{"formula": "Cd₂HgSTe₂", "sg": "Imm2, no. 44", "xc": "evGW0@r²SCAN", "computed band gap Eg [eV]": 0.94}
{"formula": "AcScTeO₆", "sg": "P312, no. 149", "case": "-2% uniaxial strain parallel to [0001]", "xc": "r²SCAN", "computed band gap Eg [eV]": 3.64}
{"formula": "TlO", "sg": "I4/mmm, no. 139", "case": "using the InO cell parameters", "xc": "HSE", "computed band gap Eg [eV]": 0.18}
{"formula": "ordered Mg₀.₂₅Hg₀.₁₂₅Zn₀.₆₂₅Se", "sg": "P3m1, no. 156", "xc": "HSE", "computed band gap Eg [eV]": 1.52}
{"formula": "CuHg2AlSe4", "sg": "I-42m", "xc": "HLE17", "computed band gap Eg [eV]": 0.64}
{"formula": "Ca₂PSb₂", "sg": "Immm, no. 71", "xc": "r²SCAN", "computed band gap Eg [eV]": 0.00}
{"formula": "Ta₂NbCN₂", "sg": "Pm, no. 6", "case": "+3% [100]/[010] shear strain", "xc": "HSE", "computed band gap Eg [eV]": 0.00}
{"formula": "Ca4Mg2SSe5", "sg": "C2/m", "xc": "GW (G0W0 from HSE06)", "computed band gap Eg [eV]": 4.13}
{"formula": "In2PbF4", "sg": "I4/mmm", "xc": "HSE", "computed band gap Eg [eV]": 1.88}
{"formula": "W₂CSi", "sg": "Imm2, no. 44", "xc": "HSE", "computed band gap Eg [eV]": 0.00}
{"formula": "MoCu3", "sg": "Pmmn", "case": "on the lattice of MoNi3", "xc": "HISS", "computed band gap Eg [eV]": 0.00}
{"formula": "Ti3Ru4Pt", "sg": "Pmmm", "xc": "DFT-LDA", "computed band gap Eg [eV]": 0.00}